First-principles data

1. rhombohedral K4HgAs2 (R-3m, No. 166): PBE+D3 hole conductivity effective mass (directional harmonic mean) 1.752 m₀
2. rhombohedral AlGaO3 (R-3, No. 148), -1.5% biaxial strain parallel to (0001): DFT-LDA hole conductivity effective mass (directional harmonic mean) 1.520 m₀
3. tetragonal ordered W0.75Mo0.25O3 (I4mm, No. 107), uniaxial strain ε = +0.8% along [001]: r²SCAN (remark: doubtful) hole conductivity effective mass (directional harmonic mean) 1.603 m₀
4. monoclinic ordered WSe0.25S1.75 (Cm, No. 8), -0.8% biaxial strain parallel to (100): GGA-PBE hole conductivity effective mass (directional harmonic mean) 0.679 m₀
5. laurite (RuS2): r²SCAN hole conductivity effective mass (directional harmonic mean) 0.978 m₀
6. monoclinic ordered In0.5Ga0.25Al0.25N (Pm, No. 6): GGA-PBEsol hole conductivity effective mass (directional harmonic mean) 0.289 m₀
7. monoclinic ordered Hf0.25Ti0.75O2 (Cm, No. 8), -0.5% biaxial strain parallel to (100): GGA-PBE (remark: doubtful) hole conductivity effective mass (directional harmonic mean) 6.512 m₀
8. WMoO6 (P4cc): GGA-PBE (remark: doubtful) hole conductivity effective mass (directional harmonic mean) 1.334 m₀
9. monoclinic AlB3N4 (Pm, No. 6), sheared by +3.6% between the [100] and [010] axes: GGA-PBEsol (remark: doubtful) hole conductivity effective mass (directional harmonic mean) 0.943 m₀
10. monoclinic CdSnGe2O7 (C2, No. 5), uniaxial strain ε = +1% along [100]: LAK hole conductivity effective mass (directional harmonic mean) 2.445 m₀
11. tetragonal Sr2MgWO6, under 20 GPa: GGA-PBEsol (remark: doubtful) hole conductivity effective mass (directional harmonic mean) 2.109 m₀
12. ZrSnSSe3 (P3m1), -2.4% biaxial strain in the (0001) plane: GGA-PBEsol hole conductivity effective mass (directional harmonic mean) 0.453 m₀